Computed values

formula, system, functional, remark, log10 of the uptake rate on bare Si over that on Si3N4 (400 °C), log10 of the uptake rate on bare Si over that on Si3N4 (500 °C)
"bare Si(100), with buckled dimers (p(2×2)) versus amorphous Si3N4 with 4.3 NH2 and 4.3 NH per nm²", "initial uptake of SiH3Cl with no inhibitor, precursor pressure at the surface 10 Pa", transition-state theory on rev-vdW-DF2//r2SCAN+rVV10 (no better than guessing on published processes), "this method missed its lab check on sticking probabilities; first steps on ideal surfaces, not a film's selectivity; one patch of a glass that a learned potential made; the slab has a lower form; this approach missed its lab check on selectivity", 1.7, 1.4